{"compound": "InRh₂Mn", "space_group": "P4/mmm", "system": "at a (001) biaxial strain of -1%", "method": "PBEsol", "a [Å]": 3.059, "length of lattice vector c [Å]": 6.271}
{"compound": "Cs₂PoCl₂Br₄", "space_group": "I4/mmm", "method": "HSE06", "a [Å]": 7.907, "length of lattice vector c [Å]": 11.18}
{"compound": "Cd₂MgS₃", "space_group": "P3m1", "system": "Ga substitutional on Cd (Ga_{Cd}) (site 4 of 4), substitution level 1/12", "method": "r2SCAN", "a [Å]": 4.117, "length of lattice vector c [Å]": 19.96, "mean dopant-site bond length (CN = 4) [Å]": 2.344, "per-atom volume change ΔV/V_0 [%]": -0.367}
{"compound": "ordered W₀.₂₅Mo₀.₇₅Ge₁.₂₅Si₀.₇₅", "space_group": "P4mm", "method": "r2SCAN", "a [Å]": 3.276, "length of lattice vector c [Å]": 16.12}